{"compound": "rhombohedral Ti₃Pd₄", "space_group": "#148", "method": "DFT (r2SCAN)", "modulus of rigidity [GPa]": 20, "modulus of elasticity [GPa]": 59}
{"compound": "orthorhombic Lu₂ZrO₅", "space_group": "#63", "method": "DFT (r2SCAN)", "bulk modulus B [GPa]": 159}
{"compound": "tetragonal SrHg₂In₂", "space_group": "#139", "method": "r2SCAN+rVV10", "bulk modulus B [GPa]": 51}
{"compound": "rhombohedral Fe₃Ga₂", "space_group": "#166", "method": "DFT (r2SCAN)", "density [g/cm^3]": 7.44, "energy above the lowest-energy combination of other phases [meV atom⁻¹]": 64, "crystal binding energy relative to isolated atoms [eV/atom]": 3.99, "density of states at the Fermi energy [per eV per atom]": 0.48}
{"compound": "rhombohedral Al₆C₃N₂", "space_group": "#166", "method": "hybrid DFT (HSE06)", "calculated E_g^dir [eV]": 1.24}
{"compound": "triclinic Mn₇(PO₄)₆", "space_group": "#2", "method": "hybrid DFT (HSE06)", "calculated band gap E_g [eV]": 2.01}
{"compound": "cubic SrSmAl₄", "space_group": "#216", "method": "r2SCAN with the coupling to phonons", "electronic heat capacity coefficient γ_el (r2SCAN functional) [mJ/(mol K²)]": 8.54}
{"compound": "tetragonal HgZnSe₂", "space_group": "#122", "method": "r2SCAN+rVV10", "magnetic moment per atom [Bohr magnetons per atom]": 0.00}
{"compound": "SrZnO2", "space_group": "Pnma", "method": "ensemble Monte Carlo (on r2SCAN's valleys corrected by HSE06)", "(v_peak − v_d(2E_peak))/v_peak for electrons [%]": 30, "maximum of the electron velocity–field curve [10⁷ cm/s]": 2.00, "field E at which electron v_d reaches 90% of v_max [kV/cm]": 340, "MC-simulated electron mobility μ_n along the applied field [cm²/(V s)]": 140, "field E_p at the maximum of the electron velocity-field characteristic [kV/cm]": 460, "mean electron energy ⟨E⟩ (F = 300 kV/cm) [eV]": 0.133}
{"compound": "fcc Cu", "method": "DFT-PBEsol", "density [g/cm^3]": 9.33, "energy above the lowest-energy combination of other phases [meV atom⁻¹]": 0, "density of states at the Fermi energy [per eV per atom]": 0.30, "expt.": "density = 8.93 g/cm³ (wire)"}
{"compound": "Ta2ZnGa2Al3", "space_group": "P-4m2", "method": "DFT (r2SCAN)", "magnetic moment per atom [Bohr magnetons per atom]": 0.00}
{"compound": "Mn4Fe3Al", "space_group": "Fmmm", "system": "(133) surface", "method": "DFT (r2SCAN)", "specific surface energy [J m-2]": 2.03}
{"compound": "orthorhombic Ca₃AlAs₃", "space_group": "#62", "method": "hybrid DFT (HSE06)", "maximum directional lattice thermal conductivity κ_lat at T = 300 K (BTE with HSE06 force constants) [W/(m K)]": 3.49}
{"compound": "orthorhombic ZrTe₅", "space_group": "#63", "method": "r2SCAN, from the Fermi surface", "average plasma frequency ω_p [eV]": 0.74}
{"compound": "triclinic RbSb₂Se₄", "space_group": "#2", "method": "hybrid DFT (HSE06)", "calculated band gap E_g [eV]": 1.73}
{"compound": "MnScGaS4", "space_group": "Pnma", "method": "Boltzmann equation in r2SCAN", "remark": "without scattering by spins", "ratio of maximum to minimum directional lattice thermal conductivity at 300 K from the Boltzmann transport equation with the r2SCAN functional": 1.54, "κ_lat along the lowest-conductivity axis (T = 300 K, BTE, r²SCAN) [W/(m K)]": 2.40, "average lattice thermal conductivity at 300 K (r2SCAN) [W/(m K)]": 3.18}